Simulation summary

| Crystal | Space group | System | Theory | Result |
|---|---|---|---|---|
| GeSnC | I4$_{1}$md | - | HSE06 | DOS within ~0.2 eV of E$_{F}$ 0.211 states/eV per atom |
| Ir$_{2}$CrHf | P2/m | - | LDA (VWN) | DOS within ~0.2 eV of E$_{F}$ 0.800 states/eV per atom |
| Ti3Sn5 | Pmmm | - | PBEsol | DOS within ~0.2 eV of E$_{F}$ 0.643 states/eV per atom |
| AuNi$_{6}$Rh | P4/mmm | - | PBEsol | DOS within ~0.2 eV of E$_{F}$ 1.480 states/eV per atom; spin polarization near E$_{F}$ -57.25 %; maximum local spin moment 0.794 Bohr magnetons; MCA energy (positive for easy-axis anisotropy) 0.092 meV/atom; E$_{MCA}$/V (easy axis positive) 1.261 MJ/m³; μ$_{orb}$ of the most magnetic element 0.043 Bohr magnetons |
| Al$_{4}$CuIr$_{5}$ | P4/mmm | ε$_{biax}$ = -1% in the (001) plane | PBEsol | DOS within ~0.2 eV of E$_{F}$ 0.291 states/eV per atom; elastic strain energy 3.522 meV/atom; average in-plane stress (tensile positive) -4.119 GPa |
| ReNb$_{8}$ | I4/mmm | at 4 GPa | PBEsol | DOS within ~0.2 eV of E$_{F}$ 1.060 states/eV per atom |
| Fe3Co3Pt2 | Pmm2 | - | LDA | DOS within ~0.2 eV of E$_{F}$ 1.097 states/eV per atom; spin polarization near E$_{F}$ -50.80 %; maximum local spin moment 2.638 Bohr magnetons |
| ReMnB$_{8}$ | P2/m | fixed MnFeB$_{8}$ cell | r²SCAN | DOS within ~0.2 eV of E$_{F}$ 0.173 states/eV per atom; spin polarization near E$_{F}$ -20.12 %; Voigt–Reuss–Hill shear modulus 278.4 GPa; aggregate Young's modulus Y (VRH) 677.8 GPa; maximum local spin moment 0.609 Bohr magnetons; ν$_{VRH}$ 0.217 |
| IrNiAg3Ru2 | Cm | - | HSE06 | DOS within ~0.2 eV of E$_{F}$ 0.366 states/eV per atom; spin polarization near E$_{F}$ -11.54 %; maximum local spin moment 2.086 Bohr magnetons |
| Zn$_{5}$Sr | F-43m | - | LDA | DOS within ~0.2 eV of E$_{F}$ 0.378 states/eV per atom |
| ScGe2GaTe5 | P3m1 | - | LDA | DOS within ~0.2 eV of E$_{F}$ 0.374 states/eV per atom |
| GaZnTi | P6$_{3}$/mmc | - | HSE06 | DOS within ~0.2 eV of E$_{F}$ 0.221 states/eV per atom; Voigt–Reuss–Hill shear modulus 85.31 GPa; aggregate Young's modulus Y (VRH) 207.3 GPa; C$_{11}$ 238.4 GPa; C$_{12}$ 81.73 GPa; C$_{13}$ 57.40 GPa |
| Ti$_{2}$W$_{3}$Ta$_{2}$ | R-3m | - | PBEsol | DOS within ~0.2 eV of E$_{F}$ 1.192 states/eV per atom |
| CdPt4PdSb | P4/mmm | - | optB86b-vdW | DOS within ~0.2 eV of E$_{F}$ 0.389 states/eV per atom |
| Sn$_{2}$Se$_{3}$Te | R3m | - | rVV10 | DOS within ~0.2 eV of E$_{F}$ 0.730 states/eV per atom |
| NiAs-type SnPt | P6$_{3}$/mmc | ε$_{biax}$ = +2.25% in the (11-20) plane | BEEF-vdW | DOS within ~0.2 eV of E$_{F}$ 0.462 states/eV per atom; average v$_{F}$ 8.045 10⁵ m/s; elastic strain energy 10.11 meV/atom; average in-plane stress (tensile positive) 3.260 GPa |
| Al$_{5}$CoIr$_{4}$ | P4/mmm | ε$_{biax}$ = +1.2% in the (001) plane | PBEsol | DOS within ~0.2 eV of E$_{F}$ 0.236 states/eV per atom; spin polarization near E$_{F}$ 3.04 %; maximum local spin moment 0.425 Bohr magnetons; elastic strain energy 4.738 meV/atom; average in-plane stress (tensile positive) 4.854 GPa |
| PtCsF$_{6}$ | R-3m | -1% strain applied along the [1-100] axis | r²SCAN | DOS within ~0.2 eV of E$_{F}$ 1.657 states/eV per atom; axial stress under uniaxial loading (tensile positive) -0.300 GPa |
| MnRhCoSi | F-43m | -3% biaxial strain in the (001) plane | HSE12 | DOS within ~0.2 eV of E$_{F}$ 0.192 states/eV per atom; spin polarization near E$_{F}$ 58.98 %; maximum local spin moment 3.861 Bohr magnetons |
| W$_{2}$Ti$_{5}$ | I4/mmm | - | PBEsol | DOS within ~0.2 eV of E$_{F}$ 1.732 states/eV per atom |
| CaAlF6 | Fm-3m | - | r²SCAN+D4 | DOS within ~0.2 eV of E$_{F}$ 1.410 states/eV per atom |
| Ga$_{4}$CuRu$_{3}$ | R-3m | at 12 GPa | AM05 | DOS within ~0.2 eV of E$_{F}$ 0.254 states/eV per atom |
| Hf8Pt | I4/mmm | - | r²SCAN | DOS within ~0.2 eV of E$_{F}$ 1.324 states/eV per atom |
| AlCo$_{6}$Ni | P4/mmm | - | r²SCAN | DOS within ~0.2 eV of E$_{F}$ 0.799 states/eV per atom; spin polarization near E$_{F}$ -68.88 %; Voigt–Reuss–Hill shear modulus 69.96 GPa; aggregate Young's modulus Y (VRH) 185.9 GPa; C$_{11}$ 201.4 GPa; C$_{12}$ 174.7 GPa |